Computed values

gas-phase protolysis TaH3Cp2 + CH3OH → TaH3(CH3O)Cp + CpH
functional: ωB97X-D3(BJ)
distance between the newly bonded Ta and O atoms in the first product: 1.87 angstrom
Mayer bond order between the newly bonded Ta and O atoms in the first product: 1.16
partial atomic charge (Hirshfeld) on Ta in product 1: 0.41 e
newly formed H–C bond distance in product 2: 1.11 angstrom
MBO(H–C) for the new bond in the second product: 0.92

the gas-phase protolysis Ta(OH)2Cl3 + H2O → Ta(OH)3Cl2 + HCl
functional: ωB97X-D3(BJ)
distance between the newly bonded Ta and O atoms in the first product: 1.85 angstrom
Mayer bond order between the newly bonded Ta and O atoms in the first product: 1.20
partial atomic charge (Hirshfeld) on Ta in product 1: 0.80 e
newly formed H–Cl bond distance in product 2: 1.28 angstrom
MBO(H–Cl) for the new bond in the second product: 0.99

gas-phase TS for protolytic formation of Ta(CH₃O)(OH)₄ from Ta(CH₃O)₂(OH)₃ and H₂O with release of CH₃OH, via the spin-singlet route
functional: ωB97X-D3(BJ)
bond-breaking Ta···O distance: 2.18 angstrom
bond order (Mayer) of the Ta–O bond undergoing cleavage: 0.54
bond-breaking H···O distance: 1.22 angstrom
bond order (Mayer) of the H–O bond undergoing cleavage: 0.49
Ta···O separation in the nascent bond: 2.20 angstrom
Mayer bond order of the forming Ta-O bond: 0.57

the gas-phase protolysis TaCp(CO)4 + HCOOH → Ta(HCOO)(CO)4 + CpH
functional: ωB97X-D3(BJ)
distance between the newly bonded Ta and O atoms in the first product: 2.21 angstrom
Mayer bond order between the newly bonded Ta and O atoms in the first product: 0.98
partial atomic charge (Hirshfeld) on Ta in product 1: 0.36 e
newly formed H–C bond distance in product 2: 1.11 angstrom
MBO(H–C) for the new bond in the second product: 0.92

first saddle point on the reaction path for Ta–O bond rupture by HF in water-solvated TaO(OH)₂-OTaO(OH)₂ (cluster model for Ta₂O₅), no further explicit waters, etchant at 1 mol/L, a path on which the metal first binds the new group; at this point: Ta-F forms and H transfer
functional: B3LYP-D4/C-PCM
Ta-O bond distance (bond to the leaving group): 1.960 angstrom
magnitude of the imaginary wavenumber: 102 cm-1
interatomic distance r(Ta-F) for the developing bond: 2.670 angstrom
angle between the forming bond and the leaving-group bond: 79 °

intermediate 1 in the scission of the Ta-O bond of Ta₂O₅ (cluster model TaO(OH)₂-OTaO(OH)₂) by H₃PO₄ in an aqueous medium, 4 further explicit waters, etchant at 1 mol/L, a path on which the metal first binds the new group; at this point: with the bond whole and a new group other than water on the metal
functional: B3LYP-D4/C-PCM
Ta-O bond distance (bond to the leaving group): 1.868 angstrom

intermediate formed during Ta–O scission of the Ta₂O₅ model cluster TaO(OH)₂-OTaO(OH)₂ by aqueous NH₃, 3 further explicit waters, etchant at 1 mol/L, a path on which the metal first binds the new group; at this point: with the bond whole and a new group other than water on the metal
functional: B3LYP-D4/C-PCM
Ta-O bond distance (bond to the leaving group): 2.093 angstrom